Calculated properties

With r2SCAN+rVV10, we obtain for C₁₀H₁₁NO₄S (P-1, #2) a C 2p PDOS per atom integrated over occupied states of 2.8, an occupied C 2p band center relative to the valence band maximum of -4.85 eV, a H 1s PDOS per atom integrated over occupied states of 0.6, an occupied H 1s band center relative to the valence band maximum of -5.23 eV, an O 2p PDOS per atom integrated over occupied states of 4.5 and an occupied O 2p band center relative to the valence band maximum of -4.06 eV.
With r2SCAN+U, we obtain for CaTaWO₆ (P4₂nm, #102) a m_n* parallel to the (001) plane of 4.1 mₑ and an electron effective mass along [001] of 1.4 mₑ.